Simulation summary

polar orthorhombic (Pca21) ZrO₂ with Te on 12.5% of the cation sites, stress-free, one quasi-random Zr28Te4O64 cell by HSE06 (remark: not checked against measurements) → calculated band gap (counting any defect levels) 4.2 eV
monoclinic Hf₀.₅Zr₀.₅O₂, space group P21/c, doped with scandium (6.25% of cation sites) and containing 1.56% compensating oxygen vacancies, clamped to the polar phase's (111) plane at +2% biaxial strain, in its own lowest orientation, one quasi-random Hf15Zr15Sc2O63 cell by r2SCAN+rVV10 (remark: not checked against measurements) → calculated band gap (counting any defect levels) 4.0 eV
indium-doped wurtzite GaN (16.7% of cation sites), (0001) film at -1% biaxial strain, one quasi-random Ga40In8N48 cell by r2SCAN+rVV10 (remark: the same calculation in HSE06 missed its lab check) → calculated band gap (counting any defect levels) 1.8 eV
Ga,F-codoped polar orthorhombic Hf₀.₅Zr₀.₅O₂ (Pca2₁) with Ga on 3.12% of cation sites and F on 1.56% of anion sites, stress-free, one quasi-random Zr16Hf15GaO63F cell, uniform polarization reversal with the polar and spacer layers swapping roles by HSE06 on r2SCAN+rVV10 geometries (remark: another path to the same state is lower) → calculated band gap (at the transition state) 6.2 eV
Ba-site-substituted BaTiO₃ in the perovskite structure (7 Ca per 8 f.u.), one quasi-random cell, stress-free, space group Pm by r2SCAN+rVV10 (remark: not checked against measurements) → calculated band gap 2.8 eV
tetragonal (P42/nmc) ZrO₂ co-doped with 3.12 at.% La and 3.12 at.% Ta (cation basis), stress-free, one quasi-random Zr30LaTaO64 cell by HSE06 on r2SCAN+rVV10 geometries (remark: not checked against measurements) → calculated band gap (counting any defect levels) 5.5 eV
polar orthorhombic (Pca21) ZrO2 with Al on 6.25% of the cation sites and compensating vacancies on 1.56% of the O sites, (001) film at +2% biaxial strain, one quasi-random Zr30Al2O63 cell by PBEsol (remark: not checked against measurements; the polar phase is strongly distorted) → calculated band gap (counting any defect levels) 3.5 eV
wurtzite-phase ZnO, (0001) film at +1% biaxial strain by G0W0@r2SCAN on r2SCAN+rVV10 geometries (remark: the same calculation in HSE06 missed its lab check; an electronic state is unsure) → calculated band gap 3.1 eV
Ti-site-substituted SrTiO₃ in the perovskite structure (1 Zr per 4 f.u.), (111) film clamped to the lattice of SrRuO3, space group P1 by LDA (remark: not checked against measurements; for one orientation of the dopants) → calculated band gap 2.1 eV
monoclinic ZrO₂, space group P21/c, with Lu on 3.12% and Ta on 3.12% of cation sites, stress-free, one quasi-random Zr30LuTaO64 cell by HSE06 on r2SCAN+rVV10 geometries (remark: not checked against measurements) → calculated band gap (counting any defect levels) 5.1 eV
antipolar orthorhombic (Pbca) ZrO2 with Sm on 6.25% of the cation sites and compensating vacancies on 1.56% of the O sites, stress-free, one quasi-random Zr30Sm2O63 cell by HSE06 on r2SCAN+rVV10 geometries (remark: not checked against measurements; 4f levels left out) → calculated band gap (counting any defect levels) 4.9 eV
bilayer of WSSe (Se-W-S from the bottom) on WSSe (S-W-Se from the bottom) in AbA CbC stacking, sites lettered from the bottom, anions in capitals by HSE06 on r2SCAN+rVV10 geometries (remark: not checked against measurements) → calculated band gap 2.1 eV
Zn-Ti co-doped wurtzite GaN with 16.7% Zn and 16.7% Ti on the cation sites, stress-free, one quasi-random Ga32Zn8Ti8N48 cell, uniform polarization reversal through the layered hexagonal structure by HSE06 on r2SCAN+rVV10 geometries → calculated band gap (at the transition state) 1.9 eV
polar orthorhombic (Pca21) ZrO2 with Lu on 12.5% of the cation sites and Ta on 12.5% of the cation sites, stress-free, one quasi-random Zr24Lu4Ta4O64 cell by PBEsol (remark: not checked against measurements) → calculated band gap (counting any defect levels) 3.5 eV
Ca-Hf co-doped wurtzite Al₀.₇₅Sc₀.₂₅N with 4.17% Ca and 4.17% Hf on the cation sites, stress-free, one quasi-random Al32Sc12Hf2Ca2N48 cell by r2SCAN+rVV10 (remark: the same calculation in HSE06 missed its lab check) → calculated band gap (counting any defect levels) 3.4 eV
scandium-doped wurtzite AlN (41.7% of cation sites), (0001) film at -1% biaxial strain, one quasi-random Al28Sc20N48 cell by r2SCAN (remark: the same calculation in HSE06 missed its lab check) → calculated band gap (counting any defect levels) 3.8 eV